HSE06 on r2SCAN geometries gives an O atom (bonded to 1 Ga and 2 Zn; 3.26 Å from the defect) at an O vacancy holding one H (charge -1; as H on metal; the missing O was bonded to 1 In, 1 Ga and 1 Zn; nearest metals In at 2.0 Å, Zn at 2.0 Å, Ga at 2.0 Å, Ga at 3.0 Å and Zn at 3.7 Å) in amorphous InGaZnO4 of low density (4.75 g/cm³) (remark: such values missed their lab check; a learned potential made the glass; it may ionize in a larger cell; metals trap two of the electrons, and in HSE06 such forms are almost never as stable as charge +1) a quadrupole coupling C_Q of ¹⁷O of 5.77 MHz.
HSE06 on r2SCAN geometries gives an O atom (bonded to 3 Ga; 2.31 Å from the defect) at interstitial H (charge -1; as H on metal; nearest metals Ga at 1.6 Å, Ga at 1.9 Å, Ga at 2.8 Å, Ga at 2.9 Å and Ga at 2.9 Å) in amorphous Ga2O3 (remark: such values missed their lab check; a learned potential made the glass; usually not the lowest form at this charge) a quadrupole coupling C_Q of ¹⁷O of 4.73 MHz.